Simulation summary

Compound	Functional	Remark	Segregation energy from its most stable site in bulk Mo (negative if bound) [eV]
Ru diffusion along the Σ5 (310)[001] symmetric tilt grain boundary in bcc Mo	RPBE	the same calculation in r2SCAN missed its lab check	-0.64